First-principles data

We ran a collision-limit estimate on r2SCAN-D4//PBE0-D3(BJ) on the gas-phase reaction [Sr(Me-amd)2]2 → 2 Sr(Me-amd)2 (Me-amd: N,N'-dimethylacetamidinato) (remark: not checked against measurements) and found that its upper bound on log10(k∞/s⁻¹) at 200 °C is -0.9, its upper bound on log10(k∞/s⁻¹) at 300 °C is 2.6 and its upper bound on log10(k∞/s⁻¹) at 400 °C is 5.1.

We ran PBEsol ΔSCF on r2SCAN+rVV10 geometries on an O atom (in CHO; bonded to C, and to Si of the surface) of reacted HCOOH (split into OH (on Si) and CHO (on Co and Si)) on Si-terminated bare CoSi2(111) surface (outermost trilayer Si-Co-Si) (coverage 0.91 per nm²) (remark: not checked against measurements; other products may be lower) and found that its chemical shift of the oxygen 1s binding energy relative to oxygen bonded to carbon in HCOOH vapour, corrected by adding the work function of the adsorbate-free surface is -1.93 eV.

When a N2 molecule at an interstitial site in amorphous InGaZnO with an In:Ga:Zn ratio of 3:1:2 (at a site beside a void where it rests at charge 0 as an N2 molecule, with N bonded to no metal, and N bonded to no metal, Fermi level at the conduction band minimum, against N2 gas) is calculated with HISS (remark: a learned potential made the glass; not checked against measurements; without dispersion; one site in one model), the charged-state formation energy (q = 0) is 0.77 eV.

When the gas-phase electron-impact dissociative ionization e + TaCl4(OSiH3) → TaCl3(OSiH3)⁺ + Cl + 2e is calculated with PBE0-D3(BJ)//ωB97X-D3(BJ) (remark: not checked against measurements), the reaction threshold energy from thermochemistry at 0 K is 10.35 eV.

We ran r2SCAN on r2SCAN+rVV10 geometries on a C atom (in C6H16HfN2; bonded to 3 H and C; one of 2 alike) of the adsorbed product of the step O-H* + O-Hf(NEtMe)3* → (O)2Hf(NEtMe)2* + HNEtMe (earlier: Hf(NEtMe)4 binds at O-H and loses NEtMe as HNEtMe) on a-SiO2 (4.1 OH/nm²) (coverage 0.69 per nm²) (remark: one small patch, and a learned potential made the glass; the surface is metastable, as it has a lower form; the product may have lower forms) and found that its atoms-in-molecules (AIM) charge on C in the ground state is 0.04 e, its Bader charge on C in the core-hole state, including the charge of the hole is -1.10 e, its gain in QTAIM electron population of the adsorbate due to the core hole (exaggerates the charge transfer) is 0.07 and its difference between the highest and lowest initial-state C 1s shifts of like atoms is 0.20 eV.

We ran r2SCAN+rVV10 on a surface O atom (bonded to 3 Al, and to Ga of the adsorbate; 2.0 Å below the adsorbate-free surface's top heavy atom) beside intact adsorbed GaMe3 on amorphous Al2O3 with 7.2 F atoms/nm² (coverage 0.90 per nm²) (remark: one small patch, and a learned potential made the glass; the surface is metastable, as it has a lower form; at best metastable, as a reacted form is lower; a bond of the surface opens) and found that its min. O-Al bond distance is 1.81 Å, its longest O–Al bond length is 1.92 Å and its substrate–adsorbate bond distance d(O–Ga) is 2.16 Å.

We ran RPBE on r2SCAN+rVV10 geometries on a ferroelectric o-phase (Pca21) Hf0.5Zr0.5O2 (111) layer between two grounded Ru (0001) contacts (6 cation planes thick, ordered alloy, hcp Ru strained to fit the film, abrupt single-domain model, polarization counted from cubic fluorite, with Ta in place of all the outermost cations and 1/2 O added for each outermost cation at its top interface, polarized toward the top interface) (remark: not checked against measurements; the film became distorted at an interface) and found that its E⊥ in the film (normal to the film plane, negative if opposing P) is -2.6 MV/cm.

When zinc-blende-type GaN alloyed with Si, with cation-site fractions of 18.8% Si and 6.25% compensating vacancies (stress-free, one quasi-random Ga36Si9N48 cell) is calculated with HSE06 on r2SCAN+rVV10 geometries (remark: not checked against measurements), the valence-band-edge shift from the wurtzite phase, referenced to the anions is 0.33 eV and the E_CBM − E_CBM(wurtzite), aligned at the anions is -0.26 eV.

When freestanding 1T-PtSe2 monolayer with one F adatom is calculated with rev-vdW-DF2 (remark: such values missed their lab check), the trap level Et − Ev (+1/0) is 0.23 eV, the trap depth Ec − Et (+1/0) is 1.08 eV, the defect level ε(+1/0) with respect to the vacuum level is -5.64 eV, the trap level Et − Ev (0/−1) is 0.82 eV, the trap depth Ec − Et (0/−1) is 0.48 eV and the defect level ε(0/-1) with respect to the vacuum level is -5.04 eV.

When Ti-substituted ZrO2 (monoclinic, P21/c) with a Ti cation fraction of 12.5% (stress-free, one quasi-random Zr28Ti4O64 cell) is calculated with HSE06 on r2SCAN+rVV10 geometries (remark: not checked against measurements), the relative energy with respect to the ferroelectric Pca2_1 phase is -63.6 meV per formula unit.

When AsH3 adsorbed on Si(100)-(2×1):Cl with one Cl per dimer atom (1.18 nm² cell, gas at 10 Pa) is calculated with transition-state theory on rev-vdW-DF2//r2SCAN+rVV10 (remark: not checked against measurements), the log10 θ_mol,eq (fractional, non-reactive) at 250 °C is -9.1.

When gaseous SnHF2 (name: difluorohydridotin) is calculated with B2GP-PLYP-D3(BJ)//ωB97X-D3(BJ) (remark: not checked against measurements), the vertical ionization potential is 10.02 eV, the adiabatic ionization potential is 8.95 eV, the vertical EA is 2.45 eV, the adiabatic electron affinity EA_ad is 3.01 eV and the vertical detachment energy (VDE) of the anion is 3.35 eV.

When aqueous [B(C4H4O6)(OH)2]⁻ (tetrahedral, singlet, ligand bound by 1 alcohol O and 1 carboxyl O, protonated at alcohol O and carboxyl O; ligand, in any protonation state: L-tartrate) is calculated with B3LYP-D4/C-PCM with no outer waters, the bond distance d(O–H) for the H with the most positive atomic charge is 0.968 Å, the ZPE is 332.9 kJ/mol and the CN of B is 4.

When Gd-doped polar orthorhombic Hf0.5Zr0.5O2 (Pca2₁) with Gd on 6.25% of cation sites and charge-compensating vacancies on 1.56% of O sites ((111) film at +2% biaxial strain, one quasi-random Hf15Zr15Gd2O63 cell, lowest unconstrained path found for polarization reversal in 32 formula units) is calculated with r2SCAN+rVV10 (remark: 4f levels left out), the cell volume per cation at the saddle point is 34.44 Å3 and the calculated Eg (at the transition state) is 4.1 eV.

We ran r²SCAN on a near-interface hydrogen interstitial in Al2O3/4H-SiC(0001) (2.0 Å into the amorphous Al2O3 from interface 1, the Si face, (0001), of 4H-SiC against Al2O3, bonded to 1 O at charge +1, bonded to 2 Al at charge -1) (remark: one site in one model; shallow levels aren't counted) and found that its trap charge state in equilibrium with EF at Ev of 4H-SiC is 1 e and its equilibrium charge state at EF = EC in 4H-SiC is -1 e.

We ran scalar-relativistic r2SCAN on an isolated Ti⁰–Lu⁰ atom pair (lowest electronic state found, positive if the Lu end is positive) and found that its μ at 2.2 Å separation is 0.04 D.

When the dissociation of adsorbed N2H4 into adsorbed NH2NH and H on the Ir(111) surface precovered with 1.9 MeCp ligands per nm² (1.61 nm² cell) is calculated with optB88-vdW//rev-vdW-DF2 (remark: not checked against measurements), the reaction energy at infinite separation of the adsorbed species is -0.15 eV.

We ran r²SCAN on the point defect Si_{i} in yttrium monosilicide [No. 63] (remark: not checked against measurements) and found that its effective formation energy at 300 °C and exact stoichiometry is 3.18 eV.

We ran HSE06 on r2SCAN+rVV10 geometries on perovskite SrHfO3 with 2 Ta substituting for Hf and 1 Sr vacancy per 8 formula units (lowest arrangement found, stress-free, space group P1) (remark: not checked against measurements) and found that its calculated Eg is 5.2 eV.

We ran r2SCAN+rVV10//rev-vdW-DF2 on Ru(acac)2(CO)2 adsorbed on Ru(0001) precovered with 15.7 Si per nm² (1.59 nm² cell, acac: acetylacetonate) (remark: the same calculation in rev-vdW-DF2 missed its lab check on clean surfaces; the search may have missed a lower arrangement of the layer) and found that its adsorption energy, with more negative values meaning stronger binding is -0.90 eV.

When the gas-phase reaction Ga(iPr)Cl2 → GaCl2 + iPr is calculated with a collision-limit estimate on ωB97M(2)//PBE0-D3(BJ) (remark: not checked against measurements), the upper bound on log10(k∞/s⁻¹) at 200 °C is -12.4, the upper bound on log10(k∞/s⁻¹) at 300 °C is -6.8 and the upper bound on log10(k∞/s⁻¹) at 400 °C is -2.9.

When AlHMe2 adsorbed on β-Si3N4(0001) with 6.0 NH2 and 6.0 NH per nm² (coverage 0.67 per nm², intact) is calculated with r2SCAN+rVV10, the deformation energy of the substrate is 0.41 eV, the adsorbate distortion energy is 0.38 eV, the adsorbate-slab interaction energy, excluding deformation energies is -2.43 eV and the nonlocal correlation contribution to the adsorption energy (dispersion) is -0.25 eV.

When B-doped 3C-SiC (F-43m) with 3.12% of the Si sites substituted (1.5×10²¹ cm⁻³) (periodic array of neutral dopants, at the undoped r2SCAN lattice, no spin-orbit coupling) is calculated with TASK on r2SCAN geometries (remark: not checked against measurements), the EV − EF (undoped host with the same number of holes in jellium) is 0.165 eV.

When the etch step (*Si)2(*SiCl)GeCl + H(g) → (*Si)2GeHCl + *SiCl• (H• breaking the Ge-Si dimer bond, from the Ge side) on Si0.5Ge0.5(100)-(2×1), with one Cl on each dimer atom (at a site where one Ge atom starts bonded to Cl at 2.16, Si at 2.40, Si at 2.41, Si at 2.46 Å, 1.22 nm² cell) is calculated with r2SCAN+rVV10 (remark: not checked against measurements; one random arrangement of the alloy; other bonds change too), the reaction energy relative to the separated reactants is -1.56 eV.